PdAuAgCu (P4mm)
functional: PET-MAD-S 1.6 (machine-learned potential)
formation energy: -0.07 eV/atom

Cu₉ZnGa₂ (P4/mmm), Cu(Ga)[0], 48-atom host supercell
functional: SOGGA
density of states within about 0.4 eV of the Fermi level: 0.298 states/eV per atom

Nb2MoCrN4 (Pm), neutral N vacancy (next to 3 Mo and 3 Nb), 32-atom cell
functional: r²SCAN+rVV10
density of states within about 0.4 eV of the Fermi level: 0.313 states/eV per atom
net spin moment of the cell: 0.090 μB
largest spin moment on one atom: 2.374 μB

Ti3Pd3Ge2Si (P-62m)
functional: PBEsol
density of states within about 0.2 eV of the Fermi level: 0.513 states/eV per atom
shear modulus (Hill average): 77.18 GPa
Young's modulus (Hill average): 201.6 GPa
elastic constant C11: 277.8 GPa
elastic constant C12: 117.7 GPa
elastic constant C13: 138.9 GPa

YScSb₂ (R3̄m), Sn(Sb), site fraction 1/14
functional: PBEsol
substitution energy: 1.18 eV

manganese aluminum (I4₁/amd), (1 0 1) slab, 13.2 Å slab
functional: r²SCAN
work function: 4.00 eV

FrAu3Se2 (C2/m)
functional: r²SCAN
lattice constant a: 11.23 Å
lattice constant b: 6.489 Å
lattice constant c: 5.311 Å
density: 8.338 g/cm³
mean distance to the nearest neighbour: 2.687 Å
mean distance from Fr to its 18 nearest neighbours: 4.094 Å

Zn2AlInN2O2 (Pc)
functional: mBEEF
onset of strong absorption (10 per μm): 3.205 eV
reflectance at 589 nm: 14.81 %
refractive index at 589 nm: 2.229
extinction coefficient at 589 nm: 0.201
refractive index at 193 nm: 2.091
extinction coefficient at 193 nm: 0.827

copper aluminate (I4₁/amd), Mn(Cu), site fraction 1/4
functional: LDA+SOC
density of states within about 0.4 eV of the Fermi level: 0.565 states/eV per atom
net spin moment of the cell: 5.802 μB
largest spin moment on one atom: 3.714 μB
largest orbital moment on one atom, in size: 0.112 μB

GdPtSi (I4₁md)
functional: r²SCAN
remark: doubtful: it includes the strain energy of another functional's geometry
formation energy: -1.22 eV/atom

lutetium fluoride (Pm3̄m), Hf(Lu), site fraction 1/8
functional: r²SCAN-L
largest spin moment on one atom: 0.567 μB

La3AlO (Pm-3m), neutral H interstitial, 40-atom cell, from the pure elements
functional: PBEsol
formation energy: -0.39 eV

Sr₆TiMnSn₂O₁₄ (Amm2)
functional: r²SCAN+rVV10
hole mass (harmonic mean over directions): 1.478 m_e
largest spin moment on one atom: 2.601 μB

V5GaGe2 (C2/c), neutral V vacancy (6-fold site), 32-atom cell
functional: PBEsol
density of states within about 0.4 eV of the Fermi level: 0.862 states/eV per atom

LaPt₅Sb (P1̄)
functional: r²SCAN
density of states within about 0.4 eV of the Fermi level: 0.510 states/eV per atom

Hf₃Nb₃Si₂ (R3̄)
functional: PBEsol
formation energy: -0.35 eV/atom